Relaxed structures from a DFT study of interstitial C near the interface of SiO2 on the polar faces of 4H-SiC (model 3)

They can include metastable forms and reference structures, such as a clean host or a free molecule. Learned potentials proposed many of the starting structures, and made any amorphous part.

A periodic cell (C183H16O124Si238, charge -2), relaxed in HSE06:
561
Lattice="10.6704 11.089 0 -11.524 11.089 0 -0.2774 0.1456 26.3739" pbc="T T T"
C 4.113 4.486 0.606
C 3.274 7.48 0.6
C 3.676 15.57 0.622
C 2.843 18.555 0.594
C -0.975 3.007 0.734
C -5.596 9.63 0.693
C 5.497 9.646 0.689
C -3.498 11.863 0.687
C 7.6 11.873 0.67
C -6.502 12.604 0.708
C 4.591 12.607 0.72
C -1.403 14.093 0.745
C -4.397 14.844 0.682
C 6.691 14.842 0.695
C 0.03 0.045 0.756
C 1.949 2.173 0.753
C 1.149 5.215 0.751
C -1.808 5.96 0.797
C -4.796 6.697 0.777
C 6.308 6.705 0.773
C 0.329 8.166 0.797
C -2.592 8.971 0.818
C 8.505 8.964 0.834
C -8.693 10.402 0.836
C 2.404 10.408 0.846
C -0.395 11.137 0.761
C 1.52 13.265 0.764
C 0.717 16.301 0.761
C -2.236 17.047 0.811
C -0.101 19.252 0.804
Si -7.818 13.837 1.235
Si 0.72 3.494 1.337
Si -2.261 4.236 1.321
Si 2.863 5.737 1.263
Si -3.076 7.195 1.348
Si -6.094 7.927 1.311
Si 5 7.937 1.301
Si -6.917 10.874 1.284
Si 4.179 10.878 1.295
Si -1.76 12.343 1.285
Si 9.336 12.348 1.275
Si -4.794 13.107 1.312
Si 6.303 13.107 1.316
Si 3.277 13.83 1.253
Si -2.687 15.322 1.328
Si -5.689 16.063 1.299
Si 5.408 16.059 1.313
Si 2.43 16.818 1.276
Si -0.11 6.449 1.367
Si 2.028 8.648 1.374
Si -0.874 9.436 1.408
Si -3.928 10.17 1.376
Si 7.168 10.178 1.363
Si 0.29 14.578 1.351
Si -0.541 17.537 1.379
Si -3.505 18.284 1.365
Si 1.598 19.737 1.374
Si -1.303 20.528 1.415
Si -9.907 11.626 1.623
Si 1.19 11.624 1.633
C 0.742 3.494 3.232
C -2.249 4.232 3.219
C 2.88 5.725 3.181
C -3.087 7.211 3.236
C -6.095 7.933 3.208
C 5.005 7.938 3.204
C -3.937 10.155 3.248
C 7.162 10.158 3.241
C -6.935 10.881 3.201
C 4.162 10.883 3.209
C -1.801 12.359 3.209
C 9.297 12.36 3.202
C -4.803 13.104 3.204
C 6.295 13.103 3.207
C -7.808 13.844 3.167
C 3.288 13.843 3.178
C 0.313 14.582 3.242
C -2.677 15.319 3.224
C -5.672 16.064 3.195
C 5.423 16.062 3.204
C 2.45 16.813 3.188
C -3.514 18.298 3.246
C -0.103 6.454 3.255
C 2.034 8.662 3.266
C -0.925 9.42 3.288
C -0.531 17.543 3.261
C 1.609 19.748 3.264
C -1.351 20.51 3.293
C -9.915 11.626 3.415
C 1.181 11.627 3.423
Si 2.454 3.998 3.826
Si -3.528 5.47 3.837
Si 4.578 6.212 3.829
Si 6.716 8.429 3.85
Si -5.229 11.381 3.847
Si 5.87 11.38 3.849
Si -3.092 13.592 3.839
Si 8.007 13.593 3.836
Si -6.095 14.341 3.817
Si 5.004 14.338 3.824
Si 2.025 15.085 3.835
Si -3.957 16.558 3.84
Si 4.15 17.298 3.837
Si 0.306 1.789 3.904
Si -0.538 4.732 3.858
Si 1.606 6.939 3.869
Si -1.376 7.69 3.879
Si -4.38 8.425 3.851
Si -7.36 9.164 3.863
Si 3.737 9.163 3.863
Si 0.763 9.879 3.947
Si -2.223 10.646 3.875
Si 8.874 10.649 3.872
Si -8.185 12.133 3.884
Si 2.912 12.131 3.893
Si -0.123 12.877 3.912
Si -0.967 15.82 3.865
Si 1.178 18.028 3.874
Si -1.804 18.781 3.884
Si 0.337 20.97 3.946
C 2.459 3.998 5.731
C -3.524 5.473 5.733
C 4.583 6.215 5.728
C -4.38 8.424 5.744
C 6.718 8.427 5.744
C -5.227 11.38 5.741
C 5.871 11.38 5.743
C -3.091 13.598 5.737
C 8.007 13.599 5.735
C -6.086 14.342 5.718
C 5.012 14.342 5.722
C 2.031 15.087 5.737
C -3.951 16.561 5.735
C 4.156 17.303 5.732
C 0.317 1.786 5.784
C -0.528 4.737 5.753
C 1.608 6.949 5.763
C -1.381 7.693 5.769
C -7.361 9.171 5.757
C 3.736 9.171 5.758
C 0.757 9.898 5.82
C -2.232 10.644 5.766
C 8.866 10.646 5.765
C -8.198 12.132 5.77
C 2.899 12.132 5.777
C -0.111 12.874 5.79
C -0.956 15.827 5.757
C 1.181 18.038 5.766
C -1.807 18.782 5.773
C 0.332 20.988 5.819
Si -4.805 13.109 6.347
Si 6.295 13.109 6.349
Si -5.663 16.07 6.346
Si 5.436 16.07 6.348
Si 0.755 3.512 6.381
Si -2.236 4.241 6.354
Si 2.885 5.719 6.372
Si -0.098 6.463 6.386
Si -3.092 7.197 6.366
Si -6.086 7.933 6.371
Si 5.011 7.934 6.369
Si 2.039 8.666 6.409
Si -0.957 9.412 6.411
Si -3.944 10.145 6.369
Si 7.154 10.146 6.37
Si -6.929 10.892 6.381
Si 4.17 10.891 6.383
Si -9.915 11.641 6.402
Si 1.181 11.639 6.405
Si -1.815 12.37 6.383
Si 9.284 12.372 6.381
Si -7.786 13.861 6.365
Si 3.312 13.86 6.37
Si 0.327 14.601 6.386
Si -2.665 15.33 6.355
Si 2.457 16.808 6.376
Si -0.525 17.552 6.388
Si -3.52 18.287 6.365
Si 1.612 19.756 6.41
Si -1.383 20.503 6.411
C -2.226 4.248 8.233
C -3.084 7.203 8.247
C -4.805 13.107 8.228
C 6.293 13.108 8.23
C -7.792 13.861 8.245
C 3.306 13.862 8.249
C -2.654 15.337 8.235
C -5.663 16.074 8.23
C 5.435 16.075 8.233
C -3.511 18.292 8.247
C 0.761 3.514 8.269
C 2.882 5.724 8.261
C -0.091 6.476 8.274
C -6.089 7.933 8.258
C 5.009 7.934 8.256
C 2.035 8.675 8.296
C -0.953 9.419 8.3
C -3.942 10.139 8.255
C 7.156 10.14 8.255
C -6.936 10.891 8.261
C 4.163 10.892 8.263
C -9.919 11.644 8.295
C 1.178 11.643 8.297
C -1.809 12.368 8.255
C 9.289 12.37 8.255
C 0.334 14.603 8.272
C 2.455 16.814 8.264
C -0.517 17.565 8.276
C 1.608 19.764 8.297
C -1.38 20.509 8.3
Si -3.94 3.754 8.833
Si -4.37 14.842 8.829
Si 2.04 2.285 8.916
Si -0.951 3.005 8.871
Si 4.151 4.489 8.883
Si 1.181 5.24 8.909
Si -1.798 5.98 8.877
Si -4.789 6.713 8.865
Si 6.307 6.712 8.862
Si 3.306 7.438 8.92
Si 0.33 8.197 8.944
Si -2.654 8.915 8.918
Si -5.653 9.657 8.882
Si 5.444 9.658 8.882
Si -8.64 10.403 8.915
Si 2.459 10.403 8.916
Si -0.535 11.146 8.928
Si 10.562 11.148 8.928
Si -3.517 11.87 8.857
Si 7.582 11.872 8.858
Si -6.523 12.626 8.867
Si 4.577 12.626 8.87
Si 1.613 13.373 8.917
Si -1.379 14.092 8.87
Si 3.726 15.579 8.886
Si 0.753 16.329 8.91
Si -2.225 17.069 8.876
Si 2.879 18.528 8.921
Si -0.098 19.286 8.943
Si -3.081 20.005 8.917
C -0.948 2.997 10.746
C -3.934 3.76 10.693
C -4.779 6.72 10.738
C -3.522 11.86 10.725
C 7.576 11.863 10.725
C -6.532 12.627 10.747
C -1.376 14.084 10.745
C -4.363 14.847 10.689
C -5.206 17.807 10.736
C -0.114 0.07 10.834
C 4.145 4.491 10.771
C 1.177 5.247 10.803
C -1.779 5.988 10.756
C 3.3 7.436 10.825
C -2.64 8.908 10.828
C -5.655 9.653 10.763
C 5.443 9.654 10.763
C -8.642 10.41 10.806
C 2.458 10.413 10.806
C -0.541 11.158 10.833
C 4.567 12.629 10.751
C -9.48 13.383 10.821
C 1.618 13.385 10.82
C 3.718 15.585 10.775
C 0.749 16.336 10.806
C -2.205 17.076 10.756
C 2.871 18.526 10.827
C -3.068 19.997 10.826
C 0.339 8.215 10.858
C -0.09 19.303 10.859
Si -2.214 4.253 11.309
Si -5.222 4.991 11.3
Si -4.804 13.113 11.271
Si 6.295 13.116 11.275
Si -2.644 15.339 11.299
Si -5.652 16.078 11.295
Si 0.737 3.525 11.41
Si -3.073 7.162 11.433
Si -6.074 7.922 11.385
Si 5.023 7.922 11.383
Si -3.942 10.141 11.38
Si 7.155 10.145 11.379
Si -6.925 10.897 11.387
Si 4.175 10.897 11.392
Si -9.918 11.655 11.433
Si 1.179 11.655 11.431
Si -1.859 12.385 11.419
Si 9.239 12.389 11.421
Si 0.31 14.612 11.404
Si -3.501 18.251 11.426
Si 2.873 5.705 11.472
Si -0.087 6.483 11.457
Si -9.047 8.703 11.489
Si 2.053 8.704 11.489
Si -0.945 9.442 11.511
Si -7.764 13.873 11.466
Si 3.334 13.877 11.464
Si 2.444 16.798 11.473
Si -0.513 17.573 11.458
Si -1.375 20.533 11.508
C -2.183 4.268 13.128
C -5.24 5.001 13.111
C -4.809 13.095 13.076
C 6.29 13.099 13.08
C -2.617 15.354 13.117
C -5.669 16.086 13.105
C -3.955 10.118 13.25
C 7.145 10.124 13.247
C 0.707 3.535 13.283
C -6.069 7.891 13.253
C 5.034 7.891 13.251
C -6.903 10.895 13.268
C 4.198 10.897 13.276
C -9.916 11.691 13.309
C 1.18 11.695 13.307
C -1.916 12.4 13.338
C 9.184 12.404 13.337
C 0.278 14.623 13.279
C -3.494 18.203 13.344
C 2.868 5.683 13.419
C -0.063 6.501 13.358
C -3.067 7.116 13.352
C -9.014 8.736 13.421
C 2.09 8.736 13.414
C -7.728 13.881 13.441
C 3.368 13.89 13.433
C 2.436 16.779 13.427
C -0.488 17.59 13.373
C -0.936 9.473 13.464
C -1.366 20.561 13.461
Si 0.239 1.813 13.829
Si -2.814 2.671 13.848
Si -4.354 8.359 13.832
Si 6.747 8.366 13.822
Si -5.194 11.433 13.765
Si 5.909 11.439 13.776
Si -0.191 12.9 13.827
Si -3.243 13.754 13.841
Si -0.581 4.784 13.911
Si -3.557 5.275 13.872
Si 4.633 6.151 13.857
Si -8.164 12.124 13.915
Si 2.934 12.134 13.902
Si -5.876 14.401 13.871
Si 5.225 14.404 13.876
Si -1.016 15.865 13.882
Si -3.99 16.363 13.861
Si 4.206 17.239 13.858
Si 2.383 3.923 14.039
Si 1.646 7.004 14.014
Si -1.376 7.694 14.008
Si -7.237 9.174 13.954
Si 3.865 9.17 13.962
Si -2.315 10.669 13.984
Si 8.783 10.676 13.984
Si 1.957 15.018 14.03
Si 1.223 18.102 14.031
Si -1.811 18.786 13.999
Si -10.29 10.011 14.06
Si 0.817 10.009 14.06
C -3.935 3.743 15.089
C -4.362 14.829 15.081
O 0.087 1.868 15.432
O 6.742 8.277 15.44
O -5.051 11.667 15.375
O 6.072 11.679 15.384
O -0.36 12.991 15.433
O -0.867 4.883 15.525
O -6.251 5.95 15.465
O 4.877 5.961 15.46
H -1.396 7.67 15.486
O -4.392 8.259 15.452
O -8.106 11.933 15.534
O 2.99 11.989 15.519
O -1.338 15.951 15.508
H -1.831 18.759 15.479
O 1.746 7.191 15.624
O 4.266 9.144 15.583
O -6.861 9.157 15.578
O -2.632 10.683 15.613
O 8.484 10.686 15.613
O 2.043 3.628 15.655
O -10.091 10.264 15.7
O 1.034 10.284 15.69
O 1.602 14.749 15.655
O 1.334 18.309 15.665
H -3.924 3.739 16.173
H -4.363 14.824 16.166
Si -3.971 11.105 16.443
Si 0.974 2.677 16.515
Si -5.542 8.751 16.479
Si 5.596 8.759 16.48
Si 7.154 11.125 16.458
Si 0.563 13.764 16.504
Si -9.145 11.283 16.592
Si 1.983 11.297 16.583
Si 4.74 6.085 17.064
Si -1.035 16.006 17.099
Si 4.282 17.145 17.067
Si -0.577 4.944 17.151
Si 1.854 6.83 17.211
Si 1.426 17.866 17.223
O -4.798 9.961 17.253
O 6.337 9.966 17.256
O -9.838 12.563 17.316
O 1.254 12.566 17.309
O -0.065 3.423 17.477
O 0.752 5.745 17.483
O 3.221 6.022 17.489
O -5.898 7.547 17.485
O 5.332 7.537 17.49
O -3.583 12.278 17.461
O 7.568 12.263 17.494
O -0.451 14.548 17.49
O 0.15 16.981 17.48
O 2.741 16.987 17.47
O -8.411 10.552 17.816
O 2.797 10.625 17.77
O -6.028 15.945 17.768
O 5.074 15.961 17.781
O -1.69 5.628 18.041
O -2.218 16.627 18.022
O 1.75 8.052 18.215
O 1.376 18.948 18.42
Si -3.906 12.757 18.95
O 6.606 14.238 18.914
O -0.661 7.759 19.037
Si 7.237 12.762 18.985
O -4.495 14.257 18.956
Si -5.807 15.181 19.172
Si 5.37 15.223 19.194
Si -8.522 10.547 19.434
Si 2.623 10.563 19.387
O -1.034 18.756 19.441
Si -1.956 17.404 19.455
Si -1.34 6.313 19.623
Si 0.787 8.293 19.59
O -7.051 14.244 19.597
O -4.966 11.763 19.674
O 6.169 11.761 19.7
O 4.091 14.345 19.673
Si 0.472 19.314 19.73
O 3.905 9.67 19.833
O 1.207 9.901 19.78
O -2.521 12.73 19.785
O 8.603 12.746 19.832
O -7.265 9.632 19.908
O -9.937 9.829 19.853
O -2.832 6.929 20.041
O 2.71 12.072 20.022
O -3.409 17.839 19.997
O -8.467 12.038 20.071
O -1.486 4.724 20.273
O -4.959 5.263 20.28
O -5.525 16.285 20.309
O -1.188 16.295 20.368
O -5.24 7.865 20.504
O 5.756 7.819 20.652
Si -4.209 6.624 20.756
Si -7.678 13.287 20.76
Si 3.479 13.294 20.752
Si -4.802 17.637 20.806
O -0.104 6.311 20.945
Si -6.315 8.936 21.022
C 0.898 7.386 21.109
Si 4.654 8.953 21.071
O 0.926 18.698 21.171
Si -5.238 11.689 21.281
Si 5.891 11.678 21.306
Si -2.471 12.792 21.393
Si 8.697 12.779 21.447
O -6.485 12.632 21.644
Si -0.758 4.57 21.72
O -5.514 10.165 21.737
O 4.654 12.658 21.663
O 5.53 10.161 21.764
O 2.529 14.137 21.76
O -8.548 14.171 21.767
O -2.11 14.289 21.843
Si -1.175 15.598 21.822
O -7.303 8.164 22.039
O 3.519 8.287 21.983
O 9.661 11.565 21.956
O -1.404 11.769 22.023
O -3.921 12.333 21.972
O 7.211 12.305 22
O -1.428 3.031 22.054
O 2.39 16.791 22.087
O 2.919 5.741 22.211
O 0.742 4.218 22.308
Si 2.242 7.261 22.255
Si 2.053 18.364 22.289
O -3.96 6.435 22.357
O 0.285 15.243 22.377
O -4.397 17.388 22.36
Si 2.304 4.309 22.6
Si 1.883 15.342 22.599
O -1.846 16.652 22.829
O -1.516 5.348 22.941
O -2.378 9.664 23.286
O -2.693 20.588 23.296
Si -2.854 5.99 23.437
Si 9.504 10.97 23.425
Si -3.275 17.019 23.441
Si -1.602 11.069 23.456
O 1.983 7.547 23.938
O 1.616 18.653 23.864
O -11.229 11.022 24.124
O -0.137 11.047 24.134
O 2.688 4.173 24.216
O 2.242 15.283 24.199
O -2.372 7.281 24.29
Si -3.01 8.718 24.43
O -2.965 18.277 24.382
O 6.46 8.694 24.538
O 8.561 11.779 24.454
O -2.499 11.94 24.482
O -3.722 15.882 24.469
Si -3.459 19.783 24.458
O -3.544 5.076 24.572
O -4.616 8.572 24.572
O -6.251 15.224 24.62
O -7.109 9.059 24.705
O 3.957 9.103 24.704
O -5.117 11.047 24.684
O 5.885 11.173 24.711
O -4.47 13.459 24.699
O 6.853 13.573 24.679
O 4.781 15.056 24.667
O 4.115 6.405 24.81
O 3.669 17.439 24.781
Si 3.16 7.711 25.035
Si 3.895 4.821 25.09
Si -7.907 7.683 25.053
Si 3.465 15.857 25.117
Si -5.689 9.626 25.212
Si 5.359 9.709 25.199
Si -3.937 12.049 25.206
Si 7.161 12.088 25.179
Si -4.787 14.931 25.198
Si 6.301 14.968 25.211
Si -10.712 11.476 25.567
Si 0.39 11.486 25.578
O 1.358 1.953 25.733
O 0.926 13.059 25.74
O -2.549 9.42 25.813
O 8.584 9.353 25.831
O -9.362 10.544 25.806
O 1.741 10.566 25.815
H -1.219 3.181 26.01
H 0.819 5.357 26.027
H -6.769 12.734 25.984
H 4.319 12.737 25.996
H -1.645 14.262 26.022
H 0.387 16.439 26.037
H -2.056 6.13 26.081
H -5.048 6.837 26.057
H 6.046 6.859 26.052
H 0.058 8.317 26.074
H -2.489 17.217 26.096
H -0.382 19.411 26.082
